Simulation summary

crystal & symmetry & system & functional & remark & activation energy of F's diffusion with 4% of its sites empty, in dynamics under a potential corrected by DFT [eV] \\
\hline
lead bismuth fluoride (Pb$_{2}$BiF$_{7}$) & I4 & element: F, temperature: 800, vacancies: 4 & PET-MAD corrected by r2SCAN, by classical dynamics & the mean slope of a curved Arrhenius plot & 0.48 \\